First-principles data

Calculations on the gas-phase reaction SnH3(hmds) → SnH3 + hmds (hmds: bis(trimethylsilyl)amido) with a collision-limit estimate on ωB97M-V//PBE0-D3(BJ) (remark: not checked against measurements) yield an upper limit of log10 k∞ (k∞ in s⁻¹) at 200 °C of -17.4, an upper limit of log10 k∞ (k∞ in s⁻¹) at 300 °C of -11.0 and an upper limit of log10 k∞ (k∞ in s⁻¹) at 400 °C of -6.5. Calculations on an O vacancy with added NH near the interface of amorphous Al2O3 on amorphous InGaZnO4 (in the amorphous InGaZnO4, 2.4 Å away from interface 1) with HISS (remark: one site in one model; not checked against measurements) yield a NH-radical binding energy (bound if >0), q = +1 before and after binding of 3.77 eV, a NH-radical binding energy (bound if >0), q = 0 before and after binding of 5.17 eV and a NH binding energy in the n-type limit (ε_F at the CBM of amorphous InGaZnO4, isolated-radical reference, positive means bound) of 5.17 eV. Calculations on the reaction Ru(tmm)(CO)3 → Ru(tmm)(CO)2* + CO (Ru(tmm)(CO)3 = tricarbonyl(trimethylenemethane)ruthenium) at a full inhibitor layer of benzotriazole (bound by benzotriazole + NH2* → C6H4N3* + NH3; 3.4 per nm²) on a-Si3N4 with 4.3 NH2/nm² and 4.3 NH/nm² (1.16 nm² periodic slab, gas held at 10 Pa) with transition-state theory on optB88-vdW//r2SCAN+rVV10 (remark: not checked against measurements; from a constrained structure, not a true saddle; its edge-sharing tetrahedra may be unusually reactive; one patch of a glass that a learned potential made; the final products' energy is unknown; the slab has a lower form; with estimated vibrations) yield a common logarithm of the net per-site reaction rate in s⁻¹ at 150 °C, competition from other reactions ignored of -34.4, a common logarithm of the net per-site reaction rate in s⁻¹ at 250 °C, competition from other reactions ignored of -27.9 and a common logarithm of the net per-site reaction rate in s⁻¹ at 350 °C, competition from other reactions ignored of -23.4. With transition-state theory on r2SCAN-D4//PBE0-D3(BJ), we obtain for the gas-phase reaction GeMe3(OiPr) → GeHMe3 + Me2CO (remark: not checked against measurements) a log10 of the first-order rate coefficient at the high-pressure limit, in s⁻¹, at 200 °C of -13.2, a log10 of the first-order rate coefficient at the high-pressure limit, in s⁻¹, at 300 °C of -8.7 and a log10 of the first-order rate coefficient at the high-pressure limit, in s⁻¹, at 400 °C of -5.4. Calculations on one H2O molecule in amorphous Ga2O3 network with PBE0-D3(BJ) on r2SCAN+rVV10 geometries (remark: not checked against measurements; a learned potential made the glass; for the intact gas, which may also react with the glass; in some cells a lower site may be missing) yield an E_sol (most stable site, vs. free gas, < 0 if bound, median of 5 cells) of -0.73 eV. With ωB97M-V//ωB97X-D3(BJ), we obtain for gaseous AlHI2 (name: hydridodiiodoaluminium) an Al 3p character of the added electron's orbital in the geometry-optimised anion of 41 %, an Al 3s character of the added electron's orbital in the geometry-optimised anion of 25 %, an I 5p character of the added electron's orbital in the geometry-optimised anion of 21 %, a H 1s character of the added electron's orbital in the geometry-optimised anion of 6 %, an excess-electron MO fraction outside the free atoms' occupied AO shells (optimized anion) of 7 % and an rms radius of the anion orbital holding the extra electron after geometry relaxation of 2.2 Å. Calculations on Rh5Ge3 (Pbam) (r2SCAN structure, axes c < a < b) with LAK + Boltzmann transport with a constant relaxation time (remark: the same calculation in r2SCAN missed its lab check on Hall coefficients for a constant mean free path; a component's sign depends on the scattering that is assumed) yield a low-field Hall coefficient R_0 for H ∥ a at T = 295 K of -1.19 ×10⁻¹⁰ m³/C, an ordinary Hall coefficient for B ∥ b and ω_cτ ≪ 1 at 295 K (R_H < 0 for electrons) of 2.55 ×10⁻¹⁰ m³/C, a normal Hall coefficient at 295 K in a weak magnetic field parallel to c (negative for n-type conduction) of -0.082 ×10⁻¹⁰ m³/C and a direction-averaged ordinary low-field Hall coefficient R_H at 295 K (negative for electrons) of 0.427 ×10⁻¹⁰ m³/C. Calculations on the gas-phase DEA pathway of Al(NH2)3 with Al(NH2)2⁻ as the ionic fragment and NH2 as the neutral fragment with PBE0-D3(BJ)//ωB97X-D3(BJ) (remark: not checked against measurements) yield a reaction threshold energy from thermochemistry at 0 K of 3.44 eV. Calculations on InMe3 adsorbed on α-cristobalite SiO2(101) with 4.9 F per nm² (coverage 0.61 per nm², intact) with rev-vdW-DF2//r2SCAN+rVV10 (remark: not checked against measurements) yield an adsorption energy, negative when adsorption is favourable of -0.37 eV. Calculations on the V_Si-Zn_Si complex in diamond cubic Si (charge -2, spin 1, about C3v symmetry, nucleus: Si with 3 Si at 2.33 to 2.36 Å and 1 Zn at 2.38 Å, 4.33 Å from the atom with the most spin, mean of 3 alike) with r2SCAN on HSE06 geometries yield a site spin magnetisation (Voronoi-cell integration) of 0.032 electrons. With ωB97X-D3(BJ), we obtain for gaseous Mo(EtCp)H2⁺ (triplet, rearranged, cation of: (ethylcyclopentadienyl)dihydridomolybdenum) a Hirshfeld charge of the molybdenum atom of 0.60 e and a Hirshfeld spin population on the Mo atom of 1.79. Calculations on a surface Ti atom (bonded to 5 N, and to S of the adsorbate; 0.1 Å below the adsorbate-free surface's top heavy atom) beside intact adsorbed EtSH on clean (100) surface of TiN (at a coverage of 0.86/nm²) with PBEsol ΔSCF on r2SCAN+rVV10 geometries (remark: its lab check passed, but had no case like this) yield a XPS chemical shift of Ti 2p3/2 from the substrate component of 0.05 eV. Calculations on gaseous In(tBu)3⁻ (doublet, anion of: tris(tert-butyl)indium) with ωB97X-D3(BJ) yield a Hirshfeld charge of the indium atom of 0.21 e, a Hirshfeld charge on each tert-butyl ligand of -0.40 e, a Hirshfeld spin population on the In atom of 0.64 and a Hirshfeld spin population on each tert-butyl ligand of 0.12. With r2SCAN ΔSCF, we obtain for an O atom (neighbours Ga at 1.91 Å (which has 4 O), Zn at 2.02 Å (4 O), Zn at 2.05 Å (4 O), In at 2.15 Å (5 O)) in amorphous indium gallium zinc oxide with an atomic ratio of In:Ga:Zn = 2:2:1 (defect-free, melt-quenched sample 8) (remark: not checked against measurements; a learned potential made the glass) a XPS chemical shift ΔE_b of the O 1s level relative to its mean in the defect-free film of 0.80 eV. With HSE06, we obtain for LaRe2Si2 (Imma) (r2SCAN structure, axes a < b < c) a ρλ along the a axis at constant λ of 20.9 ×10⁻¹⁶ Ω m², a resistivity–mean free path product for transport along b, constant-λ approximation of 29.7 ×10⁻¹⁶ Ω m², a resistivity–mean free path product for transport along c, constant-λ approximation of 131 ×10⁻¹⁶ Ω m² and a ρλ product (constant mean free path, from the direction-averaged conductivity) of 33.7 ×10⁻¹⁶ Ω m². With HSE06, we obtain for the point defect V_O in theta-Al2O3 (global-minimum configuration found for each charge state) (remark: the supercell may bias an open shell's anisotropy; not checked against measurements) a biaxial strain coefficient of the formation energy ((001) plane, tensile strain positive) in charge state -1, Fermi energy at the valence-band maximum of 22 meV/% and a strain derivative of the defect formation energy under uniaxial tension along [100], charge state -1, Fermi level at the VBM of -18 meV/%. Calculations on Zn on Hf's site near the interface of amorphous HfO2 on amorphous InGaZn4O7 (4.7 Å into the amorphous HfO2 from interface 1, at a site bonded to 7 O, Fermi level at the VBM of amorphous InGaZn4O7, against hcp Zn and hcp Hf) with HSE06 (remark: one site in one model; a hybrid's energy for a metal is a doubtful reference; not checked against measurements) yield a ΔE_f, charge state 0 of 8.56 eV. Calculations on an O atom (bonded to 2 In and 1 Ga; 3.57 Å from the defect) at an O vacancy holding two H (charge 0; as two H on metals; the missing O was bonded to 1 In, 1 Ga and 1 Zn; nearest metals Ga at 2.0 Å, Zn at 2.2 Å, In at 2.2 Å, Ga at 3.0 Å and Zn at 3.7 Å) in InGaZnO4 (amorphous, low density, 4.75 g/cm³) with LAK on r2SCAN geometries (remark: such values missed their lab check; a learned potential made the glass) yield a ¹⁷O quadrupole coupling constant (C_Q) of 4.97 MHz. Calculations on the reaction Al(hfac)(CH3)* → Al(CH3)* + hfac* on Cu(111) (hfac: hexafluoroacetylacetonate) with harmonic transition-state theory on RPBE//rev-vdW-DF2 yield a decadic logarithm of the forward rate coefficient in s⁻¹ at 200 °C of -3.7, a decadic logarithm of the forward rate coefficient in s⁻¹ at 300 °C of -0.5, a decadic logarithm of the forward rate coefficient in s⁻¹ at 400 °C of 1.6 and a common logarithm of the rate constant of the back reaction in s⁻¹ per site, at 300 °C and unit coverages of 13.1. With PBEsol on HSE06 geometries, we obtain for the mean line of the regular As atoms inside the GaAs in a stack of pseudomorphic AlAs/GaAs(001) (remark: one small model of the interface) a σ(ΔE_B) over atoms for As 3d (initial state) of 0.01 eV. Calculations on HfI3 (P63/mcm, no. 193) (crystal structure from r2SCAN) with LAK + Boltzmann transport with a constant relaxation time (remark: the same calculation in r2SCAN missed its lab check on Hall coefficients for a constant mean free path; without dispersion, so weakly bound layers or chains may lie too far apart; so anisotropic that a polycrystal's value can lie far from the mean) yield a low-field Hall coefficient R_0 for H ∥ a at T = 295 K of -1.87 ×10⁻¹⁰ m³/C, a normal Hall coefficient at 295 K in a weak magnetic field parallel to c (negative for n-type conduction) of -181 ×10⁻¹⁰ m³/C and a direction-averaged ordinary low-field Hall coefficient R_H at 295 K (negative for electrons) of -61.4 ×10⁻¹⁰ m³/C. Calculations on tetragonal (P42/nmc) HfO2 with Y on 6.25% of the cation sites, Si on 3.12% of the cation sites and compensating vacancies on 1.56% of the O sites (stress-free, one quasi-random Hf29Y2SiO63 cell) with LDA (remark: not checked against measurements) yield a shortest cell edge in the pseudocubic setting of 5.024 Å, an intermediate pseudocubic lattice constant of 5.024 Å and a longest cell edge in the pseudocubic setting of 5.072 Å. Calculations on an isolated pair of neutral Pd and Os atoms (lowest electronic state found) with scalar-relativistic r2SCAN yield a HOMO energy at 1.5 Å of -4.09 eV, a HOMO energy at 1.6 Å of -4.57 eV, a HOMO energy at 1.8 Å of -4.55 eV, a HOMO energy at 2 Å of -4.15 eV and a HOMO energy at 2.2 Å of -4.15 eV. Calculations on a substitutional nitrogen impurity (N_O) in an amorphous oxide of In and Zn in the atomic ratio 1:5 (O site, d(O–Zn) = 1.95, 1.96, 1.96, 2.01 Å in the pristine structure) with HSE06 (remark: a learned potential made the glass; not checked against measurements, and a related check on crystals missed; the RPA puts such levels lower in energy; one site in one model) yield a trap depth E_c − E_t (-/+) of 0.61 eV.